{"formula": "trigonal Pt3Bi2", "sg": "P-3m1", "xc": "DFT-PBE", "atomic volume [Å^3/atom]": 23}
{"formula": "tetragonal Li4Ti2PbSiO10", "sg": "P-4m2", "xc": "DFT-PBEsol", "conduction-band effective mass [m_0]": 1.93}
{"formula": "tetragonal La3Sc3Tl2C2", "sg": "P-4m2", "case": "+1.5% (001) biaxial strain", "xc": "DFT-PBEsol", "strain energy Es [meV/atom]": 4.169, "avg. in-plane stress (+ = tension) [GPa]": 1.988}
{"formula": "WMoS3Se", "case": "atomically thin sheet, -0.8% in-plane uniaxial strain perpendicular to the shortest lattice vector", "xc": "PBE0@PBE", "remark": "doubtful", "electron affinity [eV]": 3.5}
{"formula": "orthorhombic Sn2GeSiO8", "sg": "Cmm2", "case": "-1.2% (010) biaxial strain", "xc": "HSE06@PBE", "calculated band gap Eg [eV]": 3.6}
{"formula": "hexagonal LaPdIn", "sg": "P-62m", "xc": "PET-MAD-S 1.6 (machine-learned potential)", "E_form [eV per atom]": -0.9}
{"formula": "trigonal PbSiSb2", "sg": "P3m1", "xc": "PET-MAD-S 1.6 (machine-learned potential)", "C11 [GPa]": 34.40, "C12 [GPa]": 46.95, "C13 [GPa]": 25.16, "C33 [GPa]": 37.82, "C44 [GPa]": 8.04}
{"formula": "hexagonal-diamond Ge", "sg": "P6_3/mmc", "case": "+1.2% (0001) biaxial strain", "xc": "DFT-PBEsol", "min. optical phonon freq. at Γ (imag. as negative) [1/cm]": 50.74}